[r²SCAN] LiCrS2 in P-3m1: in-plane (ab) hole effective mass = 3.1 m0, effective mass of holes in the c direction = 6.5 m0
[r²SCAN] Gd2B4O9 in P-1: mh* (10° from b*) = 4.1 m0, hole effective mass at 12° from the a axis = 12 m0, hole effective mass at 12° from the c* axis = 18 m0
[r²SCAN+rVV10] LaYO2Br2 in P4mm: in-plane (ab) hole effective mass = 2.2 m0, effective mass of holes in the c direction = 1.6 m0
[r²SCAN] PbGdAgS3 in C2/m: b-axis hole effective mass = 0.39 m0, effective mass of holes in the c direction = 0.80 m0